DFT results

Calculations on Fe9NbO16 in P3m1 with r2SCANh yield a net magnetization of 0.6 Bohr magnetons per atom.